{"compound": "transition state of the gas-phase protolysis TaH3Cp2 + PH3 → TaH3(PH2)Cp + CpH", "system": "singlet path", "method": "ωB97X-D3(BJ)", "breaking Ta–C bond length [angstrom]": 2.60, "Mayer bond order for the Ta-C bond being cleaved": 0.72, "breaking H–P bond length [angstrom]": 1.80, "Mayer bond order for the H-P bond being cleaved": 0.38, "Ta-P distance (forming bond) [angstrom]": 2.56, "MBO(Ta···P) for the bond being formed": 0.86}
{"compound": "first intermediate in the aqueous cleavage of the Si-O bond of SiF3-OSn(OH)3 (a cluster model of a silicate of Sn) by water (helped by H3PO4)", "system": "3 further explicit waters, etchant at 1 mol/L, associative path; at this point: adduct", "method": "B3LYP-D4/C-PCM", "silicon–oxygen separation along the bond to the leaving group [angstrom]": 1.604}
{"compound": "bare Rh(111) slab", "system": "Cl atom (bonded to Mo, and to 2 Rh of the surface; one of 2 alike) of intact adsorbed MoOCl4, coverage 1.01 per nm²", "method": "RPBE ΔSCF on r²SCAN+rVV10 geometries", "remark": "not checked against measurements; at best metastable, as a reacted form is lower", "BE(Cl 2p3/2) + Φ(adsorbate-free surface) − BE(Cl 2p3/2, Cl bonded to Mo in MoOCl4 gas) [eV]": -1.79}
{"compound": "bare tungsten (110) substrate", "system": "band of the symmetric W-F stretch of F bonded to two W (mixed with the W-F stretch of F bonded to Mo and W; one mode per cell) at the reacting site after the step MoF6 → MoF5* + F*, 1.1 nm² cell", "method": "PBEsol", "remark": "such values missed their lab check in r2SCAN+rVV10; the product may have lower forms", "harmonic vibrational wavenumber ν̃ [1/cm]": 445}